DFT results

Within r²SCAN, Ba6 In2 O1 (P21/c) is found to have a density of electronic states at εF of 0.79 per eV per atom.
Within r2SCAN+rVV10, Ni1 Te1 Zn1 (R3m) is found to have an unscreened intraband plasma energy of 3.83 eV, a smallest principal value of unscreened ħω_p of 1.72 eV, a lowest plasmon excitation energy of 1.33 eV, a width of the transparent region above the plasmon frequency of 0.00 eV, a total solar absorptance of an opaque surface of 52 % and a VLT (10 nm film) of 40 %.
Within r²SCAN, Hf3Zr3AlSb2 (P-62m) is found to have a Hf 5d partial density of states at the Fermi level per eV per Hf atom of 0.31, a Zr 4d partial density of states at the Fermi level per eV per Zr atom of 0.51, an Al 3p partial density of states at the Fermi level per eV per Al atom of 0.070, a Sb 5s partial density of states at the Fermi level per eV per Sb atom of 0.001 and a Sb 5p partial density of states at the Fermi level per eV per Sb atom of 0.053.
Within r²SCAN, TlOs(SO4)2 (C2/m) is found to have a net magnetic moment μ of 0.00 μB/atom.
Within r²SCAN, Nb1 Se2 Sn1 (P63/mmc) is found to have an unscreened intraband plasma energy of 3.91 eV, a smallest principal value of unscreened ħω_p of 2.03 eV, a lowest plasmon excitation energy of 19.03 eV, a total solar absorptance of an opaque surface of 51 %, a VLT (10 nm film) of 40 % and a hyperbolic window width of 0.44 eV.
Within r²SCAN, Pt3 Se4 (Fd-3m) is found to have an unscreened intraband plasma energy of 2.24 eV, a lowest plasmon excitation energy of 20.34 eV, a total solar absorptance of an opaque surface of 47 %, a VLT (10 nm film) of 23 % and a ⟨ε2^inter⟩ (800–2500 nm) of 24.
K1 La1 O4 Zr1 (P-421m) was studied in r²SCAN, where its hole effective mass in the ab plane equals 9.8 mₑ.
Co1 Ir1 Li2 Si2 Ti2 (P-4m2) was studied in r2SCAN shifted to the HSE06 gap, where its refractive index for 589 nm light polarised normal to the c axis equals 5.50 and its nc(589 nm) equals 5.55.
ZrNi12In3 (P4/mmm) was studied in r²SCAN, where its site-resolved magnetic moment (Zr) equals -0.04 μ_B.
Within r2SCAN with spin–orbit coupling, F10 Hg4 Pb1 (I4/m) is found to have a r2SCAN+SOC band gap of 2.00 eV.
B1 F4 In1 (Pmn21) was studied in r²SCAN, where its density-of-states mass of conduction electrons equals 1.6 mₑ, its conduction band effective density of states Nc at 300 K equals 4.9e+19 cm⁻³, its energy distance from the lowest conduction band to the next equals 0.00 eV, its effective hole mass equals 2.5 mₑ, its density of states effective mass of holes equals 8.4 mₑ and its NV (300 K) equals 6.1e+20 cm⁻³.
Within r²SCAN, Np2 S5 Sr1 (P21/c) is found to have a calculated VBM–CBM gap of 0.52 eV.
C16H16N2O (P21) was studied in r2SCAN+rVV10, where its mean C Bader volume equals 10.4 Å^3, its mean H Bader volume equals 6.2 Å^3, its mean O Bader volume equals 17.0 Å^3 and its mean N Bader volume equals 16.6 Å^3.
Within r²SCAN, Au1 Ge3 La5 (P-62m) is found to have a net magnetic moment μ of 0.19 μB/atom.
CaMg5Pt2 (Immm) was studied in r²SCAN, where its imaginary part of the dielectric constant due to interband transitions at 0.5 eV equals 83, its imaginary part of the dielectric constant due to interband transitions at 0.75 eV equals 44, its imaginary part of the dielectric constant due to interband transitions at 1 eV equals 31, its imaginary part of the dielectric constant due to interband transitions at 1.25 eV equals 22, its imaginary part of the dielectric constant due to interband transitions at 1.5 eV equals 17 and its imaginary part of the dielectric constant due to interband transitions at 2 eV equals 10.
Within r2SCAN+rVV10, Bi2 S6 Sn1 Sr1 (R3) is found to have a calculated Eg^dir of 1.71 eV and a calculated electronic band gap Eg with SOC included of 1.04 eV.